Computed values

According to r2SCAN+U+rVV10, Al2 Cl2 I6 Mn1 [C2/m, monoclinic] has a principal EFG component Vzz at the Mn site of 2.43 ×10²¹ V/m², an EFG asymmetry parameter η at the Mn site of 0.09, an unsigned quadrupole coupling constant (QCC) of Mn of 19.4 MHz, a highest nuclear quadrupole resonance frequency of manganese of 5.81 MHz, a principal EFG component Vzz at the Al site of -1.01 ×10²¹ V/m² and an EFG asymmetry parameter η at the Al site of 0.65.
At the r2SCAN meta-GGA level, Bi1 Ga1 Hf1 O5 [C2/c, monoclinic] shows a mean Bader charge on bismuth atoms of 2.02 e, a mean Bader charge on gallium atoms of 1.93 e, a mean Bader charge on hafnium atoms of 2.73 e and a mean Bader charge on oxygen atoms of -1.34 e.
At the r2SCAN meta-GGA level, Re1 Se4 Tc2 [P1, triclinic] shows a net magnetization of 0.14 Bohr magnetons per atom.
According to r2SCAN meta-GGA, In3 La3 Zn2 [Immm, orthorhombic] has an electron occupation of the 5d subshell per lanthanum atom of 2.4, an EF-referenced center of mass of the occupied La 5d partial DOS of -1.96 eV, an electron occupation of the 4f subshell per lanthanum atom of 0.2, an EF-referenced center of mass of the occupied La 4f partial DOS of -1.10 eV, an electron occupation of the 3d subshell per zinc atom of 9.9 and an EF-referenced center of mass of the occupied Zn 3d partial DOS of -7.54 eV.